Simulation summary

r²SCAN+rVV10 predicts that NiCu4 in I4/m (on the lattice of TiCu4) has a DOS within ~0.2 eV of E_F of 0.445 states/eV per atom. evGW@r²SCAN gives MgS in P63mc a computed E_g^dir of 5.842 eV. HSE06 gives L12 Pd3V (+2.25% [111] uniaxial strain) (remark: not the ground state; doubtful) a net magnetic moment μ of 0.54 μB per atom. HSE12s gives CaMgRh2N2 in P4/mmm a DOS within ~0.2 eV of E_F of 0.330 states/eV per atom, a VRH shear modulus G of 41.30 GPa, an aggregate Young's modulus Y (VRH) of 111.4 GPa, an elastic tensor component C11 of 152.3 GPa, an elastic tensor component C12 of 28.68 GPa and an elastic tensor component C13 of 76.55 GPa. PBEsol gives Ca4PBiCl2 in P2/m, no. 10 a bulk modulus of 32 GPa. vdW-DF-cx predicts that RbRhS2 in P-3m1 has a hole effective mass (harmonic mean over directions) of 1.251 mₑ. optB88-vdW gives Al3NiSc3Si2 in P-62m, no. 189 (remark: doubtful: it includes the strain energy of another functional's geometry) an E_form of -0.75 eV/atom. PBEsol+DMFT gives Al2Mn in P4/mmm, no. 123 a maximum PM-phase persistent d-shell moment of 1.319 μB, a highest instantaneous on-site magnetic moment of the d electrons of 2.284 μB and a quasiparticle mass renormalisation of 2.861. PBEsol predicts that ordered Mg0.25Cd0.25Zn0.5S in I-42m, no. 121 (-1.5% [110] uniaxial strain) has a computed band gap of 1.96 eV. r²SCAN gives VCuAuAgTe4 in P222, no. 16 a hole effective mass (harmonic mean over directions) of 0.427 mₑ, an ω_max(Γ) of the simulation cell of 270.5 cm⁻¹ and an excess enthalpy over a mechanical mixture of P-42m Ag2CuVTe4 and P-42m Au2CuVTe4 of -0.111 meV/atom. LDA gives Ta2ScLaO8 in C2, no. 5 (remark: doubtful: it includes the strain energy of another functional's geometry) an E_form of -3.53 eV/atom. BEEF-vdW gives TiAgRbF6 in P312, no. 149 a VRH shear modulus G of 7.17 GPa, an aggregate Young's modulus Y (VRH) of 19.28 GPa, an elastic tensor component C11 of 42.87 GPa, an elastic tensor component C12 of 30.49 GPa and an elastic tensor component C13 of 13.30 GPa. PBEsol predicts that Sn2CaSe3 in P-3m1, no. 164 (remark: without LO-TO splitting) has a highest phonon wavenumber at q = 0 (without LO–TO splitting) of 207 cm⁻¹. PBEsol+DMFT gives GaCo2Ru in Fm-3m, no. 225 a maximum PM-phase persistent d-shell moment of 1.015 μB, a highest instantaneous on-site magnetic moment of the d electrons of 1.636 μB and a quasiparticle mass renormalisation of 2.816. r²SCAN+D3(BJ) gives CsBrF2 in P63/mmc a computed band gap of 3.71 eV. PET-OMat-S (machine-learned potential) predicts that ordered LaNi4Si0.5Ge0.5 in Immm, no. 71 has a bulk modulus of 133 GPa.